Simulation summary

Formula  Space group  System  Method  Result  measured
Nb3O8  Cmmm  -  PBE  V/N 12.4 Å³/atom  -
(11-20) 2H-AlP surface  -  thickness t = 3.9 Å  PBEsol  theoretical min. direct gap 2.334 eV  bulk AlP (zincblende, F-43m): smallest direct gap = 3.62 eV (300 K, excitonic gap, photoluminescence)
(100) AlIn2P3 surface  I-4m2  thickness t = 8.1 Å  LAK  theoretical min. direct gap 2.269 eV  -
Zr2CN  P4/mmm  -  PBEsol  average DOS within approximately ±0.2 eV of the Fermi level 0.249 states/eV per atom; average Fermi velocity 8.001 10⁵ m/s  -
Ag3AsO4  P-43n  -  PBEsol  enthalpy of formation -0.60 eV per atom  formation enthalpy = -634.6 kJ/mol
Mo  -  (111) slab, with a thickness of about 13 Å  MS2  E_vac − EF 4.05 eV  -
Hg2SeTe  P3m1  (11-20) surface, 8.8 Å film  r²SCAN  CBM depth below vacuum 4.27 eV  -
Mo2SeTe3  P3m1  Sb substituting for Te (site 3 of 3), 1 in 12  rev-vdW-DF2  ΔE_sub 1.07 eV  -